crystal & case & theory & remark & highest Γ-point phonon frequency [cm-1] \\
\hline
hexagonal lanthanum oxysulfide & biaxial ε∥ = +1.5%, (0001) plane & MACE-MPA-0 (machine-learned potential) & without LO-TO splitting & 383 \\